DFT results

DFT (PBEsol) predicts that the (010) surface of ZrTa (Cmmm) (11.9 Å film) has a mean distance to the nearest neighbour of 2.854 Å, a distance between the film's outermost nuclei of 9.932 Å and a shortest distance between two atoms of 2.696 Å.